Simulation summary

## NiAlP, slab model of the (110) surface, about 12 Å thick (on the ordered crystal's own axes), with Ga for the outermost Al
r2SCAN meta-GGA results
electronic density of states near the Fermi level (within about 0.2 eV): 0.268 states/eV per atom

## LaCu2P2 (P4/nmm), (100) surface, 8.4 Å film
r2SCAN meta-GGA results
electronic density of states near the Fermi level (within about 0.2 eV): 0.198 states/eV per atom

## HgSn3SbAs (P21/m), (100) surface, 8.7 Å film
r²SCAN+SOC results
electronic density of states near the Fermi level (within about 0.2 eV): 0.348 states/eV per atom

## yttrium ruthenium fluoride Y2RuF2 (I4/mmm, No. 139), (100) slab, 7.0 Å thick
DFT (PBEsol) results
electronic density of states near the Fermi level (within about 0.2 eV): 0.184 states/eV per atom

## (110) triclinic FeN$_4$ surface (P$\bar{1}$), 7.1 Å film
DFT-LDA results
electronic density of states near the Fermi level (within about 0.2 eV): 0.604 states/eV per atom
spin polarization around the Fermi energy: -61.32 %
max. atomic spin moment m$_s$: 1.951 μB

## (100) tetragonal YbNi$_2$Ge$_2$ surface (I4/mmm), 6.0 Å film
HSE06 hybrid DFT results
remark: doubtful
electronic density of states near the Fermi level (within about 0.2 eV): 0.429 states/eV per atom

## Ag8Cu (R-3), (0001) surface, 13.8 Å film
r2SCAN meta-GGA results
electronic density of states near the Fermi level (within about 0.2 eV): 0.307 states/eV per atom

## (100) tetragonal Cs$_2$NbCl$_4$I$_2$ surface (I4/mmm), 7.7 Å film
r²SCAN+SOC results
electronic density of states near the Fermi level (within about 0.2 eV): 1.041 states/eV per atom

## VWRu, slab model of the (100) surface, about 8 Å thick, with Os for the outermost Ru
DFT-LDA results
electronic density of states near the Fermi level (within about 0.2 eV): 0.991 states/eV per atom

## trigonal Au$_6$GeBi$_2$ (P$\bar{3}$m1)
DFT-LDA results
electronic density of states near the Fermi level (within about 0.2 eV): 0.331 states/eV per atom

## (100) tetragonal MgNi$_2$P$_2$ surface (I4/mmm), 9.6 Å film
DFT (PBEsol) results
remark: doubtful
electronic density of states near the Fermi level (within about 0.2 eV): 0.477 states/eV per atom

## LaScNi$_2$Si$_2$, slab model of the (11$\bar{2}$0) surface, about 8 Å thick (on the ordered crystal's own axes)
mBEEF results
electronic density of states near the Fermi level (within about 0.2 eV): 0.496 states/eV per atom